| formula | case | theory | remark | result |
|---|---|---|---|---|
| amorphous Al2O3 film surface with an areal OH density of 7.2/nm² | reaction [C4H10O3P]* + Mo(CO)6 → [C4H10O3P]Mo(CO)5* + CO at a full inhibitor layer of butylphosphonic acid (bound by BuPO3H2 + OH* → PC4H10O3* + H2O; 5.4 per nm²), slab cell with a surface area of 1.11 nm² | ωB97M-V//r2SCAN+rVV10 | not checked against measurements; a higher saddle may lie on the way; from a constrained structure, not a true saddle; one patch of a glass that a learned potential made; the constraint may raise the top; the reference layer relaxed to a lower form; the slab has a lower form | ETS relative to the separated reactants 1.67 eV; activation barrier relative to the adsorbed state 2.19 eV |
| bare Mo(110) | reaction [C4H9S]* + HfCl4 → Cl* + [C4H9S]HfCl3 at a full inhibitor layer of butanethiol (bound by BuSH → C4H9S* + ½ H2; 5.9 per nm²), 1.54 nm² cell | optB88-vdW//r2SCAN+rVV10 | not checked against measurements; from a constrained structure, not a true saddle; the top may be a constrained point on the way into the layer | ETS relative to the separated reactants 2.79 eV |